First-principles data

Within r2SCAN, Ga on As's site near the interface of Al2O3 on As-terminated GaAs(001) (9.4 Å into the GaAs from interface 2, the lower As-terminated (001) face of GaAs against Al2O3, at a site bonded to 4 Ga) (remark: one site in one model; not converged with the cell's size; the same calculation in HSE06 missed its lab check) is found to have an E_t − E_v (0/-1), GaAs of 0.17 eV and an E_t − E_v (-1/-2), GaAs of 0.52 eV.